non-crystalline InGaZnO4, In atom (with a share of the trapped electrons; neighbours O at 2.10, 2.13 and 2.14 Å; nearest metal In at 2.79 Å; 2.74 Å from the defect) at interstitial H (charge -1; as a hydroxyl; nearest metals Zn at 2.4 Å, Ga at 2.5 Å, Ga at 2.5 Å, In at 2.7 Å and Zn at 3.2 Å) by r²SCAN (remark: not checked against measurements; a learned potential made the glass; metals trap two of the electrons, and in HSE06 such forms are almost never as stable as charge +1; includes a lasting rearrangement of the glass; without the cell's charged background, about 0.2 eV higher per unit of positive charge; with the core hole its sign may differ) => initial-state chemical shift of the In 1s binding energy from its mean in the defect-free film 0.21 eV, initial-state contribution to the In 1s binding energy shift, referenced to the same atom with no defect present 0.45 eV